Simulation summary

Within HSE06 with spin-orbit coupling, AgBiGeTe3 (Imm2) is found to have a narrowing of HSE06's band gap by spin-orbit coupling of 0.00 eV. ordered Sb₂Te₂.₅Se₀.₅ (Cm) was studied in HSE06 with spin-orbit coupling, where its narrowing of HSE06's band gap by spin-orbit coupling equals 0.38 eV. Within HSE06 with spin-orbit coupling, ordered Bi₂Te₂.₅S₀.₅ (Cm) is found to have a narrowing of HSE06's band gap by spin-orbit coupling of 0.85 eV.